1. B3 aluminium arsenide, under biaxial strain of -0.75% in the (110) plane: GFN1-xTB (tight binding) lowest optical phonon at the zone centre (negative if imaginary) 341.7 cm⁻¹
2. double perovskite barium zinc tungstate: PBEsol lowest optical phonon at the zone centre (negative if imaginary) 102.1 cm⁻¹, mean lattice thermal conductivity at 300 K 4.019 W/(m K), mean lattice thermal conductivity at 300 K with a single isotope of each element 4.041 W/(m K)